Formula; Case; Theory; E_vac − EF [eV]
AuGa2 intermetallic; (111) slab, thickness ~14 Å, Sb replacing the outermost Ga atoms; GGA-PBEsol; 4.32